Simulation summary

Compound, System, Method, Remark, Segregation energy from a substitutional site in bulk CoSi2 (negative if bound) [eV]
Sb substituting for Si at the (112)[1-10] Σ3 symmetric tilt grain boundary in fluorite-type CoSi2, "substitutional at a Si site 1.0 Å from the GB plane, one solute per 1.04 nm²", DFT-r2SCAN, not checked against measurements, -0.35